{"compound": "AgGaSi2P4", "space_group": "I-4", "system": "(101) surface", "method": "r²SCAN", "remark": "may be polar", "specific surface energy [J/m2]": 0.94}
{"compound": "Sc12Ti5N18", "space_group": "P-1, No. 2", "system": "(101) slab", "method": "r²SCAN", "specific surface energy [J/m2]": 1.64}
{"compound": "VMn2Fe", "space_group": "Fm-3m, No. 225", "system": "(331) slab", "method": "r²SCAN", "specific surface energy [J/m2]": 2.16}
{"compound": "MnAlSi", "space_group": "I4mm, No. 107", "system": "(001) slab, spin polarisation off", "method": "r²SCAN", "remark": "may be polar", "specific surface energy [J/m2]": 2.20}
{"compound": "Na4Eu(CN2)3", "space_group": "Im-3m, No. 229", "system": "(110) slab", "method": "r²SCAN", "specific surface energy [J/m2]": 0.56}
{"compound": "SbAs3O6", "space_group": "Pc, No. 7", "system": "(100) slab", "method": "r²SCAN", "specific surface energy [J/m2]": 0.45}
{"compound": "KCu3Se2", "space_group": "P-3m1, No. 164", "system": "(0001) slab", "method": "r2SCAN+rVV10", "specific surface energy [J/m2]": 0.33}
{"compound": "V7SbO20", "space_group": "P1, No. 1", "system": "(010) slab", "method": "r2SCAN+rVV10", "remark": "may be polar", "specific surface energy [J/m2]": 0.60}
{"compound": "GeSiB2As4O13", "space_group": "P1, No. 1", "system": "(1-10) slab", "method": "r²SCAN", "specific surface energy [J/m2]": 0.33}
{"compound": "FeSeS", "space_group": "P2_1/c, No. 14", "system": "(12-1) slab, spin polarisation off", "method": "r2SCAN+rVV10", "specific surface energy [J/m2]": 1.24}
{"compound": "NbNOF6", "space_group": "P-1, No. 2", "system": "(112) slab", "method": "r²SCAN", "specific surface energy [J/m2]": 0.11}
{"compound": "Cr3MnB8", "space_group": "Pm, No. 6", "system": "(11-1) slab", "method": "r²SCAN", "specific surface energy [J/m2]": 2.60}